DFT results

| Compound | Space group | System | Method | Remark | Result |
|---|---|---|---|---|---|
| Ca4GaP | P4/mmm, No. 123 | neutral native phosphorus interstitial (P_i), 24-atom cell, μi = μi(pure element) | PBEsol | - | defect formation energy -1.75 eV |
| Al5Se8 | F-43m, No. 216 | - | HSE06 | doubtful: it includes the strain energy of another functional's geometry | ΔEf -0.86 eV/atom |
| Cu2CdSnSe3Te | Cm, No. 8 | nickel dopant on a copper site (Ni_Cu), 25% Ni doping | PBEsol | doubtful | net spin magnetic moment per cell 0.491 μB; largest local magnetic moment (spin contribution) 0.315 μB |
| Nb6RuAu | Pm-3, No. 200 | cobalt dopant on a ruthenium site (Co_Ru), 1/4 substitution | HSE06 | - | DOS near EF (about ±0.4 eV) 0.639 states/eV per atom |
| AuO | I4_1/a, No. 88 | fluorine dopant on an oxygen site (F_O), 1/16 substitution | r2SCAN | - | lattice parameter a 6.833 Å; c-axis lattice parameter 9.999 Å; mean dopant-site bond length (CN = 3) 2.231 Å; volume change per atom 2.163 % |
| YbMgSn | P31m, No. 157 | indium dopant on a tin site (In_Sn) (next to 3 Mg and 6 Yb), 1/9 substitution | r2SCAN | doubtful | substitution energy 0.58 eV |
| In2BiSbTe4 | P2/m, No. 10 | neutral bismuth vacancy defect (Vac_Bi), 32-atom cell, μi = μi(pure element) | PET-OMat-S (machine-learned potential) | - | defect formation energy 0.56 eV |
| HfPt4In | P21/m | Ir substituting for Pt (next to 3 Hf, 1 In and 8 Pt), 1 in 16 | HSE06 | doubtful: it includes the strain energy of another functional's geometry | substitution energy 0.91 eV |
| HgSnSe (11-20) | P3m1, No. 156 | 10.3 Å slab | LDA | - | IP 4.95 eV |
| Fe2NiAl3 | P4/mmm | - | LDA | - | DOS near EF (about ±0.4 eV) 0.869 states/eV per atom; spin polarization P close to the Fermi level -21.26 %; largest local magnetic moment (spin contribution) 0.307 μB |
| RuAl8 | I4/mmm | (100) surface, 12.6 Å film | PBEsol | - | E_vac − EF 3.95 eV |
| TiSnPtS6 | Cm | sheet, 1 layer | HSE06 | doubtful | me* 0.64 m₀ |
| Ag2GeS3 | P21/c | - | MACE-MPA-0 (machine-learned potential) | - | G_Hill 10.75 GPa; Young's modulus (Voigt–Reuss–Hill average) 28.03 GPa; Voigt-Reuss-Hill Poisson ratio ν_VRH 0.304; longitudinal wave velocity of the polycrystalline aggregate 2.929 km/s; transverse wave speed cT in a polycrystalline solid 1.554 km/s; Debye temperature (elastic) 179.4 K |
| La3YRu4Pb4Si4 | Cm, No. 8 | - | PET-OMat-S (machine-learned potential) | - | G_Hill 29.64 GPa; Young's modulus (Voigt–Reuss–Hill average) 79.87 GPa; maximum zone-centre phonon frequency ω_max of the modelled cell 403.1 cm^-1; ΔH_mix relative to LaRuPbSi (P21/m) and YRuPbSi (P21/m) 4.871 meV per atom; Voigt-Reuss-Hill Poisson ratio ν_VRH 0.347; longitudinal wave velocity of the polycrystalline aggregate 3.845 km/s |
| BaNiF4 (barium nickel tetrafluoride) | Cmc2_1, No. 36 | (010)-oriented surface, 7.2 Å slab | PBEsol | - | surface energy 0.29 J/m^2 |
| HfZrNbS6 | P312, No. 149 | - | r2SCAN | doubtful: it includes the strain energy of another functional's geometry | ΔEf -1.56 eV/atom |
| Na2BaMgP2O8 | P-3 | N substituting for O (5-fold site), 1 in 24 | PBEsol | - | substitution energy 5.42 eV |
| Hf5ZrS3 | R3, No. 146 | - | N12 | - | DOS near EF (about ±0.4 eV) 0.362 states/eV per atom; ΔH_mix relative to Zr2S (P-3m1) and Hf2S (P-3m1) 0.788 meV per atom |
| K2WCl4Br2 | I4/m, No. 87 | neutral chlorine vacancy defect (Vac_Cl), 36-site supercell | r2SCAN | - | avg. 1NN radial relaxation around the defect (+ outward, − inward) 0.302 Å; maximum displacement of a host atom from its unrelaxed position 0.920 Å |
| CsLiPbSe2 | C2/m | (001) surface, 9.8 Å film | PBEsol | - | surface energy 0.12 J/m^2 |
| In2Al5Sb7 | Imm2, No. 44 | neutral antimony vacancy defect (Vac_Sb) (site 1 of 4), 28-atom cell, μi = μi(pure element) | HSE06 | doubtful: it includes the strain energy of another functional's geometry | defect formation energy 3.08 eV |
| Mg2Zn2Se3Te | Cm, No. 8 | - | r2SCAN | - | me* 0.18 m₀ |
| Mn5FeCo4 | P4/mmm, No. 123 | - | PET-OMat-S (machine-learned potential) | without LO-TO splitting | maximum zone-center phonon frequency (no LO-TO splitting) 299 cm^-1 |
| Y5Bi4Te | I4/m, No. 87 | - | GAM | - | DOS near EF (about ±0.2 eV) 0.246 states/eV per atom |